First-principles data

Formula; Symmetry; System; Theory; Remark; Result
MgCdHg2S4; P3m1; on the lattice of MgCdHg2Se4; PBEsol0; -; theoretical bandgap 1.39 eV
tetragonal Cu2AuGeTe4; I-42m; (001) biaxial strain, ε = +2%; HSE06; -; theoretical bandgap 0.00 eV
MnCo3Ga4; P4/mmm; -; PBEsol; without LO-TO splitting; maximum zone-center phonon frequency (no LO-TO splitting) 264 cm-1
tetragonal AlCa2AgTe4; I-42m; -; DSH; -; theoretical minimum direct band gap 3.203 eV
Sc3Al3WO12; R3; -; OFR2; doubtful; conduction-band effective mass 5.29 m₀
trigonal Ti2HfS2Se4; P3m1; in the HfZr2S2Se4 lattice; HSE06+D3(BJ); -; theoretical minimum direct band gap 0.903 eV
hexagonal CdZr2C; P63/mmc; -; r²SCAN+SOC; -; V/N 18.4 Å^3/atom
trigonal Ga2Li2MgSr; P-3m1; -; OFR2; -; density of electronic states g(E) within roughly 0.2 eV on either side of the Fermi level 0.458 states/eV per atom